PBEsol run on hexagonal Sn3La5Br (space group P63/mcm), neutral vacant Br site, 36-atom supercell, referenced to the pure elements finished: defect formation energy = 3.57 eV
LDA run on triclinic ordered In0.875Al0.125Sb (space group P1), neutral vacant Sb site (site 4 of 8), 32-atom supercell, referenced to the pure elements (remark: doubtful: it includes the strain energy of another functional's geometry) finished: defect formation energy = 2.99 eV
HSE06 run on ordered In0.875Ga0.125Se, neutral Se-on-In antisite (site 1 of 3) in a sheet, 32-atom supercell, referenced to the pure elements (remark: doubtful: it includes the strain energy of another functional's geometry) finished: defect formation energy = 2.48 eV
r2SCAN run on monoclinic ordered CdS0.2Se0.6Te0.2 (space group Cm), neutral S-on-Se antisite (site 2 of 3), 30-atom supercell, referenced to the pure elements finished: defect formation energy = -0.06 eV
PBEsol run on tetragonal FeMoV6 (space group P4/mmm), neutral vacant vanadium site (site 1 of 3), 32-atom supercell, referenced to the pure elements finished: defect formation energy = 2.19 eV
AM05 run on tetragonal Hg6S2Se3Te (space group P-4m2), neutral vacant Hg site (site 2 of 3), 24-atom supercell, referenced to the pure elements (remark: doubtful: it includes the strain energy of another functional's geometry) finished: defect formation energy = 0.98 eV
PET-OMAD-S (machine-learned potential) run on triclinic VTi2HfSi8 (space group P1), neutral vanadium-on-Si antisite (next to 2 Hf, 2 Si, 2 Ti and 2 V), 36-atom supercell, referenced to the pure elements finished: defect formation energy = 1.03 eV
r2SCAN+rVV10 run on rhombohedral MnRb4Br6 (space group R-3c), neutral O interstitial, 44-atom supercell, referenced to the pure elements (remark: doubtful: it includes the strain energy of another functional's geometry) finished: defect formation energy = 0.52 eV
r2SCAN run on orthorhombic Mo3Nb2Ta (space group Pmma), neutral Ta-on-Nb antisite (next to 4 Mo and 4 Nb), 24-atom supercell, referenced to the pure elements finished: defect formation energy = -0.04 eV
OFR2 run on rhombohedral Hf6NO (space group R-3), neutral vacant N site, 32-atom supercell, referenced to the pure elements (remark: doubtful: it includes the strain energy of another functional's geometry) finished: defect formation energy = 4.21 eV
MACE-MPA-0 (machine-learned potential) run on tetragonal Sr2Pd4GeBi3 (space group P-4m2), neutral vacant Pd site (site 2 of 3), 30-atom supercell, referenced to the pure elements finished: defect formation energy = 0.66 eV
rev-vdW-DF2 run on tetragonal Ga5InAs6 (space group P-4m2), neutral vacant Ga site (site 3 of 3), 24-atom supercell, referenced to the pure elements (remark: doubtful: it includes the strain energy of another functional's geometry) finished: defect formation energy = 2.54 eV
PBEsol run on trigonal NbZnF6 (space group P312), neutral O interstitial, 24-atom supercell, referenced to the pure elements finished: defect formation energy = -4.10 eV
vdW-DF-C09 run on In2Ga3P4As (space group Cm), neutral In-on-Ga antisite (site 1 of 3), 30-atom cell, from the pure elements (remark: doubtful: it includes the strain energy of another functional's geometry) finished: defect formation energy = 0.42 eV
r2SCAN run on trigonal ScYSe2 (space group P-3m1), neutral Sc-on-Se antisite, 36-atom supercell, referenced to the pure elements finished: defect formation energy = 7.43 eV
r2SCAN run on trigonal Ta2ScK3O9 (space group P-3m1), neutral vacant O site (next to 2 Ta), 30-atom supercell, referenced to the pure elements finished: defect formation energy = -0.38 eV